r²SCAN predicts that InGa2P2As (P1) has a hole eff. mass (directional harmonic avg.) of 0.177 m0, a highest Γ-point phonon frequency of the simulation cell of 362.9 cm-1 and a mixing energy relative to Ga3P2As and In3P2As in the C222 structure of 17.31 meV/atom.
r²SCAN gives HgTl2SnBr4 (No. 12) (remark: doubtful) a hole eff. mass (directional harmonic avg.) of 0.469 m0.
PBEsol gives SrCdOSe (No. 186) a hole eff. mass (directional harmonic avg.) of 0.366 m0, a Voigt–Reuss–Hill shear modulus of 23.68 GPa, a polycrystalline Young's modulus (Hill) of 62.40 GPa, an elastic modulus C11 of 95.23 GPa and an elastic modulus C12 of 46.82 GPa.
r2SCAN+D3(BJ) gives HfMoWO8 (No. 156) (remark: doubtful) a hole eff. mass (directional harmonic avg.) of 3.465 m0.
r²SCAN predicts that Ag2PbSiTe4 (No. 121) has a hole eff. mass (directional harmonic avg.) of 0.347 m0.
PBEsol gives Rb2KNaAu4Se2S2 (Imm2) a hole eff. mass (directional harmonic avg.) of 0.807 m0 and a highest Γ-point phonon frequency of the simulation cell of 336.2 cm-1.
PBEsol predicts that CsKRb2Mg4As4 (I4mm) has a hole eff. mass (directional harmonic avg.) of 0.617 m0, a Voigt–Reuss–Hill shear modulus of 17.01 GPa, a polycrystalline Young's modulus (Hill) of 41.40 GPa, an elastic modulus C11 of 63.80 GPa and an elastic modulus C12 of 8.31 GPa.
HLE17 predicts that NaIrSe2 (R-3m) has a hole eff. mass (directional harmonic avg.) of 1.244 m0.
SOGGA11 gives Sr6STeSe4 (No. 12) a hole eff. mass (directional harmonic avg.) of 0.452 m0.
r²SCAN predicts that SnGeSSe (No. 160) (remark: doubtful) has a hole eff. mass (directional harmonic avg.) of 0.329 m0.
r²SCAN predicts that MgAs3P (No. 7) has a hole eff. mass (directional harmonic avg.) of 0.313 m0, a highest Γ-point phonon frequency of the simulation cell of 381.4 cm-1 and a mixing energy relative to MgP4 and MgAs4 in the P21/c structure of 20.13 meV/atom.
r²SCAN gives CdGa4P4Se (R3m) a hole eff. mass (directional harmonic avg.) of 0.256 m0.
mBJ gives GaAl2PSb2 (P3m1) a hole eff. mass (directional harmonic avg.) of 0.213 m0.
r2SCAN+D3(BJ)-ATM gives Sn2SiS3Se3 (No. 156) a hole eff. mass (directional harmonic avg.) of 0.565 m0.
r²SCAN gives P2Se5 (No. 43) a hole eff. mass (directional harmonic avg.) of 1.476 m0.
rSCAN predicts that BaPbTe2 (No. 166) has a hole eff. mass (directional harmonic avg.) of 0.413 m0.